Computed values

According to r²SCAN, a neutral vacancy on the Y sublattice (VY) in rhombohedral Fe17Y2 (R-3m) (Y-rich limit, 38-atom supercell) has a formation energy of 4.96 eV.